Calculated properties

Crystal	System	Theory	Mean copper–ammonia bond length [angstrom]	Mean Cu–O(aqua) distance [angstrom]	Number of solute–outer water hydrogen bonds with the solute as donor	Number of hydrogen bonds accepted from outer-sphere water molecules
[Cu(NH3)3(H2O)3]3+ in water	oct., spin mult. 1	B3LYP-D4/C-PCM with 12 explicit outer waters	1.913	2.316	13	2